Calculated properties

When Fe10Si [C2/m, no. 12] is calculated with DFT-PBEsol, the ΔEf is -0.13 eV atom⁻¹.

When Pt10In5Ga [P2/m, no. 10] is calculated with PET-OMat-S (machine-learned potential), the atomic volume is 17.0 A^3/atom.